Calculated properties

| Formula | Symmetry | Theory | σ_abs/V for a small spherical nanoparticle in water at λ = 400–700 nm [μm²/μm³] | σ_abs/V for a small spherical nanoparticle in water at λ = 700–1350 nm [μm²/μm³] |
|---|---|---|---|---|
| Li2PtH2 | Immm, No. 71 | DFT-r2SCAN | 51 | 1.9 |
| TiMn2B4 | Immm | DFT-r2SCAN | 14 | 5.0 |
| CaLaZn4 | Immm, No. 71 | DFT-r2SCAN | 31 | 3.8 |
| Co2Pd | I4/mmm, No. 139 | DFT-r2SCAN | 14 | 3.1 |
| V2Co9Pd | P4/mmm, No. 123 | DFT-r2SCAN | 9.8 | 3.0 |
| Eu2Cd2As3 | C2/m, No. 12 | r2SCAN+rVV10 | 7.5 | 3.3 |
| La12Ni6Au | Im-3, No. 204 | DFT-r2SCAN | 19 | 4.2 |
| LuPtIn | P-62m, No. 189 | DFT-r2SCAN | 16 | 7.3 |
| LaAgZn | Imm2, No. 44 | DFT-r2SCAN | 27 | 4.6 |
| ScVMn4 | R3m, No. 160 | DFT-r2SCAN | 14 | 4.1 |
| CaMgAu2Zn2 | P-3m1, No. 164 | DFT-r2SCAN | 24 | 4.5 |
| La2Ga3 | Cmcm, No. 63 | DFT-r2SCAN | 16 | 5.6 |
| Pt2RhGe | P4/mmm, No. 123 | DFT-r2SCAN | 7.3 | 2.2 |
| LaPdZn2Ga | Imm2, No. 44 | DFT-r2SCAN | 25 | 4.7 |
| Pd4Zn3In | R-3m, No. 166 | DFT-r2SCAN | 35 | 2.7 |
| BaZn2 | C2/m, No. 12 | DFT-r2SCAN | 19 | 6.3 |
| Sr2Pt3Zn4Sn | P-4m2, No. 115 | DFT-r2SCAN | 20 | 5.6 |
| Mg4Pd2PtAu | R-3m, No. 166 | DFT-r2SCAN | 26 | 1.8 |
| Ca6Mg23 | Fm-3m | DFT-r2SCAN | 14 | 2.6 |
| Ta6Mo5Pt | Immm | DFT-r2SCAN | 11 | 3.7 |
| Pt5PbSi | P4/mmm, No. 123 | DFT-r2SCAN | 11 | 2.4 |
| Ba2Mg4InGa3 | P-4m2, No. 115 | DFT-r2SCAN | 17 | 9.1 |
| Y2SnGe2 | P4/mbm, No. 127 | DFT-r2SCAN | 14 | 4.9 |
| Sr2Pd3GaSn4 | P-4m2 | DFT-r2SCAN | 26 | 5.9 |
| Ca2Pd3AuAs4 | P-4m2, No. 115 | DFT-r2SCAN | 27 | 5.2 |
| Y3IrPd2In3 | P-62m, No. 189 | DFT-r2SCAN | 18 | 7.3 |
| Ba4BiP | P4/mmm, No. 123 | r2SCAN+rVV10 | 9.6 | 6.0 |
| ScRuAl3 | Pm-3m | DFT-r2SCAN | 15 | 5.3 |
| ScTiCu4ZnGa | P4/mmm, No. 123 | DFT-r2SCAN | 16 | 6.5 |
| LaPtCuGa2 | P4/nmm, No. 129 | DFT-r2SCAN | 25 | 5.3 |
| NbAg4Zn5 | P4/mmm, No. 123 | DFT-r2SCAN | 18 | 3.7 |
| BaSr2Pt | Cmcm, No. 63 | r2SCAN+rVV10 | 38 | 8.1 |